Simulation summary

At the LDA level, a two-dimensional crystal of GeSe shows an E_vac − E_CBM of 3.7 eV.
According to r²SCAN, a neutral Se-on-Te antisite (site 1 of 2) in Cd5S2SeTe2 (Cm) (30-atom cell, from the pure elements) has a formation enthalpy of -0.5 eV.
According to GGA-PBEsol, Pd₂SnGe (100) (Pmn2₁) (3.6 Å film) has a work function φ of 4.4 eV.
According to LDA, the (0001) surface of hexagonal Na3Bi (P63/mmc) (19.2 Å film) has an E_vac − E_CBM of 2.9 eV.